Simulation summary

At the r2SCAN+U+rVV10 level, Al2CrCl8 (space group Pca2_1, #29) shows a hole mass (along a) of 16 m_e and a hole mass (along b) of 22 m_e.

At the r2SCAN+rVV10 level, Zr2Te4O11Br2 (space group P-1, #2) shows a hole mass (at 27° from [111]) of 0.47 m_e, a hole mass (at 19° from [01−1]) of 1.1 m_e and a hole mass (at 5° from [1−1−1]) of 1.4 m_e.

At the r2SCAN+rVV10 level, C14H9Cl2NO5 (space group P-1, #2) shows a hole mass (at 13° from [101]) of 3.1 m_e, a hole mass (at 21° from the normal to the bc plane) of 8.2 m_e and a hole mass (at 14° from the normal to the ac plane) of 31 m_e.

At the r2SCAN level, BaSr2In2O6 (space group I4/mmm, #139) shows a hole mass (in the ab plane) of 0.63 m_e.

According to r2SCAN+rVV10, GaSnO2Cl (space group P21/m) has a hole mass (normal to the ab plane) of 1.2 m_e, a hole mass (along a) of 2.2 m_e and a hole mass (along b) of 6.5 m_e.

At the r2SCAN+U+rVV10 level, NaBiCoCl6 (space group P-31c) shows a hole mass (in the ab plane) of 8.6 m_e and a hole mass (along c) of 10 m_e.

According to r2SCAN+rVV10, CsK2TeCl (space group Cmcm, #63) has a hole mass (along a) of 0.60 m_e and a hole mass (along c) of 19 m_e.

According to r2SCAN+rVV10, fibrous red P (space group P-1, #2) has a hole mass (at 31° from the normal to the bc plane) of 0.55 m_e, a hole mass (at 38° from b) of 1.1 m_e and a hole mass (at 44° from a) of 3.5 m_e.

At the r2SCAN+rVV10 level, InSeF (space group C2/m, #12) shows a hole mass (along b) of 0.28 m_e, a hole mass (at 16° from [101]) of 1.9 m_e and a hole mass (at 22° from c) of 10 m_e.

According to r2SCAN+rVV10, Sc(NH3)3Cl3 (space group P-1, #2) has a hole mass (at 17° from [01−1]) of 2.7 m_e, a hole mass (at 6° from [1−1−1]) of 8.7 m_e and a hole mass (at 27° from [110]) of 25 m_e.

At the r2SCAN+rVV10 level, C12H11BrO4S (space group P-1, #2) shows a hole mass (at 14° from a) of 2.7 m_e and a hole mass (at 4° from c) of 6.5 m_e.

According to r2SCAN+rVV10, RbNa2TlI4 (space group P2/m, #10) has a hole mass (at 8° from the normal to the ab plane) of 0.62 m_e, a hole mass (along b) of 2.4 m_e and a hole mass (at 8° from a) of 4.6 m_e.

According to r2SCAN+rVV10, Ca2GaSbSe5 (space group Cmc21) has a hole mass (along a) of 0.35 m_e, a hole mass (along c) of 0.53 m_e and a hole mass (along b) of 0.71 m_e.

At the r2SCAN+rVV10 level, Fr4NaCl5 (space group R-3m, #166) shows a hole mass (in the ab plane) of 27 m_e and a hole mass (along c) of 22 m_e.

At the r2SCAN level, Zn2(BO3)Cl (space group R-3c, #167) shows a hole mass (in the ab plane) of 1.6 m_e and a hole mass (along c) of 17 m_e.

At the r2SCAN+rVV10 level, C15H8BrCl2FO (space group Pc, #7) shows a hole mass (at 21° from a) of 2.6 m_e and a hole mass (at 18° from [101]) of 13 m_e.

At the r2SCAN level, Cs2TlPb2F7 (space group C2/m, #12) shows a hole mass (at 8° from a) of 0.92 m_e, a hole mass (along b) of 1.0 m_e and a hole mass (at 8° from the normal to the ab plane) of 2.9 m_e.

According to r2SCAN, NaVP2S6 (space group Fdd2, #43) has a hole mass (along b) of 6.5 m_e, a hole mass (along a) of 9.8 m_e and a hole mass (along c) of 15 m_e.

At the r2SCAN level, Sr22Nb10O47 (space group P1, #1) shows a hole mass (at 5° from b) of 4.1 m_e and a hole mass (at 5° from the normal to the bc plane) of 18 m_e.

According to r2SCAN+rVV10, C4H3N3O4 (space group P2_1/c, #14) has a hole mass (along b) of 2.6 m_e, a hole mass (at 3° from the normal to the bc plane) of 3.2 m_e and a hole mass (at 3° from c) of 12 m_e.

According to r2SCAN, Cm2GeMoO8 (space group I-4) has a hole mass (in the ab plane) of 9.3 m_e and a hole mass (along c) of 10 m_e.

At the r2SCAN level, Ac2CrTeO8 (space group P-1, #2) shows a hole mass (at 9° from a) of 3.5 m_e and a hole mass (at 12° from c) of 8.9 m_e.

At the r2SCAN+rVV10 level, Zr2BrCl5 (space group Amm2) shows a hole mass (along a) of 0.096 m_e.

At the r2SCAN+U level, KFePaO5 (space group C2/c, #15) shows a hole mass (at 11° from the normal to the bc plane) of 2.6 m_e, a hole mass (at 11° from c) of 3.2 m_e and a hole mass (along b) of 19 m_e.